First-principles data

1. GdUH₂I₄ (P-6m2): r²SCAN+rVV10 magnetization 0.16 T